Simulation summary

## carbon ditelluride (CTe2) (#72)
PET-OMAD-S+D3(BJ) (machine-learned potential) results
remark: doubtful: it relaxed to a cell whose proportions differ from the given one's by over 8%
K_0: 15 GPa

## Au3Co (#139)
EAM (force field) results
remark: not the ground state
elastic tensor component C44: 59.34 GPa
VRH Poisson's ratio: 0.398
longitudinal sound velocity v_l (polycrystalline): 3.655 km s⁻¹
transverse sound velocity v_t of the polycrystalline aggregate: 1.507 km s⁻¹
θ_D from elastic constants: 203.7 K

## CdSSeZn (#160)
DFT-PBEsol results
min. optical phonon freq. at Γ (imag. as negative): 46.14 cm^-1

## AlAu2GaSe4 (#23)
r2SCAN+D3(BJ) results
electron band mass: 0.29 m_e